First-principles data

With r2SCAN+rVV10, we obtain for Nb3HfSe2 (space group #99) a density of 8.70 g/cm³, an energy above competing phases of 12 meV/atom, a cohesive energy of 6.17 eV/atom and a states at Fermi level of 0.41 per eV per atom.

With r2SCAN+rVV10, we obtain for Bi3AcK3RbS8 (space group #155) a net moment of 0.00 μB per atom.

Calculations on LiCu4Mg9BeAl5Te20 (space group I-4) with r2SCAN+rVV10 yield an energy above competing phases of 25 meV/atom and a cohesive energy of 3.38 eV/atom.

Calculations on SrTa2O4 (space group Pbcm) with HSE06 hybrid DFT yield a volume of 13.2 Å³ per atom.

Calculations on Li3HgZn2In3S9 (space group Cm) with r2SCAN meta-GGA yield a net moment of 0.00 μB per atom.

Calculations on the (110) surface plane of ZnBa4O (space group #129) with PET-MAD yield an adsorption energy of whole NH3 by a learned potential, which relaxed the structures of -0.55 eV.

With r2SCAN meta-GGA, we obtain for Ti3BaO7 (space group #2) an energy of formation of -3.35 eV per atom.

Calculations on NbRbO2 (space group #194) with r2SCAN meta-GGA yield an energy of formation of -2.19 eV per atom.

Calculations on AlSi3C3N (space group #156) with HSE06 hybrid DFT yield a strongest Raman line above 50 cm⁻¹ in HSE06 of 756 cm⁻¹, a scattering efficiency of the strongest Raman line above 50 cm⁻¹ in HSE06 of 44.4 10⁻⁹ per cm and steradian, a scattering efficiency of all the Raman lines above 50 cm⁻¹, longitudinal ones aside, in HSE06 of 183.4 10⁻⁹ per cm and steradian, a share of the strongest Raman line in the spectrum's area, in HSE06 of 24 % and a highest vibration at Γ, without the longitudinal shift, in HSE06 of 925 cm⁻¹.

With r2SCAN meta-GGA, we obtain for Ca16Hf15TeO48 (space group P1) a density of 6.85 g/cm³, an energy above competing phases of 22 meV/atom and a cohesive energy of 6.88 eV/atom.

With r2SCAN meta-GGA, we obtain for the (010) surface plane of Be2Ta3Si (space group #63) a work function of 3.56 eV.

With r2SCAN meta-GGA, we obtain for Mo4SiB4 (space group #115) a density of 8.02 g/cm³, an energy above competing phases of 95 meV/atom, a cohesive energy of 6.18 eV/atom and a states at Fermi level of 0.38 per eV per atom.

With r2SCAN meta-GGA, we obtain for Hf6PtC4Cl3 (space group C2/m) a volume of 16.1 Å³ per atom.

With r2SCAN meta-GGA, we obtain for WSi2O7 (space group #90) a mean surface energy of the equilibrium shape of 0.26 J/m², a share of the equilibrium shape on its main form of face of 58 %, a flatness of the equilibrium shape of 2.76, an elongation of the equilibrium shape of 1, a sphericity of the equilibrium shape of 0.71 and a formation energy of a 5 nm particle of -2.655 eV per atom.

Calculations on Mg2Sr2KO2F5 (space group #139) with HSE06 hybrid DFT yield a calculated least direct gap of 5.91 eV.

Calculations on W2RbO4F5 (space group #12) with HSE06+D3 yield an energy of formation of -2.51 eV per atom.